- AsMgRb (P4/nmm): BLYP (remark: doubtful) directional harmonic mean hole mass ⟨1/mh*⟩⁻¹ 0.657 m_e
- AlB2N2P (I-4m2), +1.5% uniaxial strain along [001]: LDA theoretical bandgap energy 1.09 eV
- AlRh₂Ta (P4/mmm): MS2 density of states within about 0.2 eV of the Fermi energy 0.487 states/eV per atom, mean Fermi speed 6.175 10⁵ m/s
- InS (Pnnm), +1% biaxial strain in the (001) plane, other dimensions held: PBEsol+D3 (remark: doubtful: it relaxed to a cell whose proportions differ from the given one's by over 8%) strain energy 1.729 meV/atom, mean in-plane normal stress in the tension-positive convention 1.199 GPa
- HgPb₂Te₄Zn (C2/m): r²SCAN (remark: without LO-TO splitting) maximum zone-center phonon frequency (no LO-TO splitting) 139 1/cm
- CdGeSe₄Zn (I4̄): PBEsol (remark: doubtful) low-frequency dielectric constant 11.9
- AlMo₂Rh (Pmmm): PBEsol V/N 14.5 Å³/atom
- CsF₆GaSn (P1), -1.2% uniaxial strain along [001]: LDA V/N 16.7 Å³/atom
- AgPbSb (F4̄3m): r²SCAN GH 14.67 GPa, VRH-averaged elastic modulus E 40.62 GPa, elastic constant C11 92.54 GPa, elastic constant C12 41.87 GPa, elastic constant C44 10.00 GPa, Poisson's ratio (Voigt–Reuss–Hill average) 0.385
- Cd2Be3S3Se2 (R3m): PET-MAD-S 1.6 (machine-learned potential) elastic constant C44 26.19 GPa, Poisson's ratio (Voigt–Reuss–Hill average) 0.296, longitudinal wave speed cL in a polycrystal 5.039 km/s, polycrystalline transverse sound velocity 2.713 km/s, elastic-constant Debye temperature TD 334.9 K
- Ga₂Se₂Te₂Zn (C2): N12 K0 36 GPa
- GeRh₄SiTi₂ (Cmmm), +0.75% biaxial strain in the (001) plane: HSE06 theoretical bandgap energy 0.00 eV
- AlFeMo (P3̄m1): WC (remark: not the ground state) net magnetic moment μ 0.57 Bohr magnetons per atom
- Hf4ZnP (I422): PBEsol V/N 18.0 Å³/atom
- AlF₆LiRb₂ (P3̄m1), -1% biaxial strain in the (11-20) plane: HSE06 lattice parameter along the a axis 5.918 Å, c 4.904 Å, volumetric mass density 3.535 g/cm3, average nearest-neighbor distance ⟨dNN⟩ 2.059 Å, shortest Rb–X distance (X in the first shell) 2.973 Å, longest center-to-vertex distance in the Rb coordination polyhedron 3.675 Å
- α-O₄Sr₂V, +3% biaxial strain in the (001) plane: r2SCAN+SOC density of states within about 0.2 eV of the Fermi energy 0.467 states/eV per atom, largest atomic spin magnetic moment 0.990 Bohr magnetons, maximum absolute site-resolved orbital moment m_orb 0.040 Bohr magnetons